| crystal | system | theory | minimum Cr–Mo distance [Å] |
|---|---|---|---|
| one Cr atom on substrate-free monolayer 1H-MoS2 with an isolated O_S point defect in the top S sublayer | at the global energy minimum | r²SCAN+rVV10 | 2.66 |